DFT results

When monoclinic MoVSiGe₃ (Cm, No. 8) is calculated with DFT (r2SCAN), the average distance from Ge to its 10 nearest neighbors is 2.682 Å and the average distance from Si to its 10 nearest neighbors is 2.672 Å.